Calculated properties

crystal & space group & theory & frequency of the lowest Γ-point optical mode (negative values denote imaginary frequencies) [1/cm] \\
\hline
Hf$_3$Ge$_3$N$_8$ & No. 174 & PET-OMAD-S+D3(BJ) (machine-learned potential) & 49.59 \\